At the PBEsol level, Ba2Sn2Se3Te3 (Cm) shows a mean distance from the Ba site to its first shell of neighbours of 3.391 Å. At the r2SCAN level, Ba3Zr2O7 (#139) (lattice fixed to that of Sr3Zr2O7) (remark: doubtful: the result may have an error that comes from the set-up or the analysis) shows a mean distance from the Ba site to its first shell of neighbours of 2.841 Å.